First-principles data

With GGA-PBEsol, we obtain for an aluminum atom occupying a cobalt lattice site (next to 6 Co, 1 Ga and 6 Ge) in Co₄GaGe₃ (R3) (1/16 substitution) a lattice parameter a of 6.463 Å, a lattice parameter c of 8.037 Å, a doped-site bond distance d_avg, averaged over the 13 nearest neighbours of 2.653 Å and an atomic volume change ΔΩ/Ω_0 of 1.571 %.
Calculations on LuBiO₂(11-20) surface (R-3m) (thickness t = 5.1 Å) with HSE (remark: doubtful) yield a calculated E_g (direct) of 0.958 eV.
With PET-OMAD-S (machine-learned potential), we obtain for a neutral H interstitial in Hf6PdIn2 (P-62m) (27-atom cell, from the pure elements) an E_form of -0.88 eV.
With SevenNet-0 (machine-learned potential), we obtain for a nitrogen atom occupying an oxygen lattice site (site 2 of 8) in ordered Hf₀.₇₅Zr₀.₂₅O₂ (Pm) (1/16 substitution) a substitution energy of 4.84 eV.
With GGA-PBEsol, we obtain for Au₂CuAg₅ (I4/mmm) a DOS near E_F (about ±0.4 eV) of 0.275 states/eV per atom, a polycrystalline shear modulus in the Voigt-Reuss-Hill approximation of 40.29 GPa, a Hill Young's modulus E_H of 110.1 GPa, a frequency of the highest optical mode at Γ in the computed cell of 193.5 cm^-1, a mixing energy relative to AuCu₃ and AuAg₃ in the Pm-3m structure of 37.33 meV atom⁻¹ and a polycrystalline Poisson's ratio ν (Hill average) of 0.366.
Calculations on NaLiTe(010) surface (Pnma) (thickness t = 11.4 Å) with HSE yield an electron affinity (EA) of 2.28 eV.
Calculations on a freestanding sheet of BiIn₂SbTe₆ (Pm) (2L) with r2SCAN+D4 (remark: doubtful) yield an electron affinity (EA) of 4.62 eV.
Calculations on V substituting for Hf in ScHfZr6 (Amm2) (1 in 4) with GGA-PBEsol yield a substitution energy of 1.07 eV.
Calculations on Nb₈W(110) surface (I4/mmm) (thickness t = 6.9 Å) with HSE (remark: doubtful: it includes the strain energy of another functional's geometry) yield a specific surface energy of 2.33 J m-2.
With HSE, we obtain for Fe substituting for Bi in Ba4ScBi3O12 (Im-3m) (1 in 6) (remark: doubtful: the cells may differ in a second way, such as a distortion that only some of them made, so their differences needn't come from the stated change) a DOS near E_F (about ±0.4 eV) of 0.018 states/eV per atom.
Calculations on RaCd₂As₂ (P-3m1) with r²SCAN yield a mean atomic volume of 28.9 Å³ per atom.
Calculations on ordered Cd₀.₂Zn₀.₈O(100) surface (I-4) (thickness t = 14.7 Å) with WC (remark: doubtful: it includes the strain energy of another functional's geometry) yield a specific surface energy of 1.64 J m-2.
Calculations on a sheet of Zr2SSeTe2 (Pm) (4 layers) with optB86b-vdW yield a work function φ of 5.02 eV.
With r²SCAN, we obtain for SrGaP (Pnma) a ΔH_f of -0.95 eV/atom.
Calculations on Mg₆In₂Ga (P-62m) with LDA yield a DOS near E_F (about ±0.2 eV) of 0.345 states/eV per atom.
Calculations on BeHg₃Te₄(100) surface (I-42m) (thickness t = 12.6 Å) with TASK (remark: doubtful: the cells may differ in a second way, such as a distortion that only some of them made, so their differences needn't come from the stated change) yield a calculated E_g (direct) of 1.650 eV.